{"compound": "Sn7C", "space_group": "P-43m, No. 215", "method": "vdW-DF-cx", "formation energy [eV per atom]": 0.38}
{"compound": "MgTi2O4", "space_group": "Cmcm", "method": "PBEsol", "formation energy [eV per atom]": -2.92}
{"compound": "Sc6Bi2SbSe3", "space_group": "C2/m, No. 12", "method": "PET-MAD-S 1.6 (machine-learned potential)", "formation energy [eV per atom]": -1.36}
{"compound": "NaPoSe2", "space_group": "I4_1/amd, No. 141", "method": "HSE06", "remark": "doubtful: it includes the strain energy of another functional's geometry", "formation energy [eV per atom]": -0.54}
{"compound": "LiAgSc2Se4", "space_group": "I-4", "method": "HSE06", "formation energy [eV per atom]": -1.40}
{"compound": "Sr2Pd3Au3Ga2", "space_group": "C2/m, No. 12", "method": "PBEsol", "formation energy [eV per atom]": -0.59}
{"compound": "K4AuCuAsP", "space_group": "Cm, No. 8", "method": "HSE06", "formation energy [eV per atom]": -0.48}
{"compound": "NiPd3Cu2Sn2", "space_group": "Pmmm, No. 47", "method": "PBEsol", "formation energy [eV per atom]": -0.30}